Calculated properties

* Rb2ReCl6 (Fm-3m), (111) surface, 17.2 Å film: HSEsol (remark: not the ground state) computed energy gap 2.85 eV
* Zn$_{2}$Cd$_{3}$Se$_{2}$Te$_{3}$ (11-20) surface (R3m), 8.7 Å film: HISS computed energy gap 2.55 eV
* AlNaSe$_{2}$ (110) surface (I-42d), 4.7 Å film: GGA-PBEsol computed energy gap 2.72 eV
* SbSeCl (R-3m), sheet, 3 layers: HSE12+SOC computed energy gap 1.62 eV
* Mo$_{2}$W$_{3}$Ta$_{2}$ (10-11) surface (R-3m), 11.4 Å film: r2SCAN+SOC computed energy gap 0.00 eV
* Sc3Zn2Ga (P4/mmm), (110) surface, 7.0 Å film: HSEsol computed energy gap 0.00 eV
* pyrite-type SiN$_{2}$ (110) surface, 6.3 Å film: WC computed energy gap 0.61 eV
* HgZn3SSe3 (Cm), (010) surface, 10.0 Å film: EV93 computed energy gap 1.70 eV
* V$_{2}$Zr (10-10) surface (P6$_{3}$/mmc), 13.4 Å film: HSE06 hybrid DFT computed energy gap 0.00 eV [experiment: bulk V2Zr (Fd-3m): band gap = 0 eV (a metal, no gap)]
* AuScY$_{2}$ (Imm2): HSE06 hybrid DFT computed energy gap 0.00 eV
* InCdTlBr$_{6}$ (11-20) surface (P312), 3.5 Å film: HISS computed energy gap 5.01 eV
* Ga$_{3}$In$_{2}$PSb$_{4}$ (11-20) surface (R3m), 8.7 Å film: HSE12s+SOC computed energy gap 1.23 eV
* Zn$_{2}$IrTi (F-43m): HSE06 hybrid DFT computed energy gap 0.00 eV
* NpS2 (P4/nmm), (001) surface, 7.5 Å film: DFT-LDA computed energy gap 0.00 eV
* RbCsO$_{2}$Cl (010) surface (Cm), 4.9 Å film: mBEEF computed energy gap 0.00 eV
* Sn$_{4}$Pb$_{2}$S$_{3}$Se$_{3}$ (10-10) surface (P-3m1), 7.2 Å film: HSE12 computed energy gap 1.04 eV
* AuYbSb (10-10) surface (P6$_{3}$mc), 4.0 Å film: r2SCAN meta-GGA computed energy gap 0.00 eV
* GaFe$_{3}$, thin (10-10)-oriented layer, about 13 Å thick, with Co for the outermost Fe: HSE06 hybrid DFT computed energy gap 0.00 eV
* L12 InAg$_{3}$ (311) surface, 6.2 Å film: GGA-PBEsol computed energy gap 0.00 eV
* HgZn4Se2S2Te (Pm): optB88-vdW computed energy gap 0.00 eV
* Sn$_{3}$IrLa (100) surface (I4mm), 4.8 Å film: r2SCAN+SOC computed energy gap 0.00 eV
* La3Rh2NiSn3 (P-62m): HSE06 hybrid DFT computed energy gap 0.00 eV
* GaFe$_{5}$Ti$_{4}$ (110) surface (P4/mmm), 6.2 Å film: r2SCAN+rVV10 (remark: doubtful) computed energy gap 0.00 eV
* Ni$_{7}$W$_{6}$ (10-11) surface (R-3m), 4.0 Å film: HSE06 hybrid DFT computed energy gap 0.00 eV